alpha-cristobalite SiO₂ (101) surface carrying 4.9 × 10¹⁴ single silanols/cm², band of the O-H stretch of weakly hydrogen-bonded OH bonded to Si (the higher in wavenumber of 2 such; 3 modes per cell) at the reacting site before the step O-HfCl3* + Me2NNH2 → O-HfCl2(NHNMe2)* + HCl (earlier: HfCl4 binds at O-H and loses Cl as HCl), 1.6 nm² cell
functional: DFT-PBEsol
remark: not checked against measurements
per-cell infrared absorption intensity for light polarized normal to the surface: 140 km/mol